transition-state theory on r²SCAN+rVV10 run on amorphous Si3N4 with 4.3 NH2 and 4.3 NH per nm², reaction N-H* + Hf(NMe2)4 → N-Hf(NMe2)3* + HNMe2 (Hf(NMe2)4 = tetrakis(dimethylamido)hafnium) at a full inhibitor layer of hexafluoroacetylacetone (enol) (bound by Hhfac + NH2* → C5HO2F6* + NH3; 1.7 per nm²), 1.16 nm² cell, gas at 10 Pa (remark: not checked against measurements; its edge-sharing tetrahedra may be unusually reactive; one patch of a glass that a learned potential made; the slab has a lower form; with estimated vibrations) finished: base-10 logarithm of the per-site net rate in s⁻¹ at 150 °C, assuming no competing reactions = -20.4, base-10 logarithm of the per-site net rate in s⁻¹ at 250 °C, assuming no competing reactions = -17.8, base-10 logarithm of the per-site net rate in s⁻¹ at 350 °C, assuming no competing reactions = -16.0
HSE06 on r²SCAN geometries run on interstitial Cu in amorphous GeSe, most stable site in each amorphous cell, cell-averaged (remark: not checked against measurements; a learned potential made the glass) finished: (1+/1-) defect level above the top of the valence band = 0.67 eV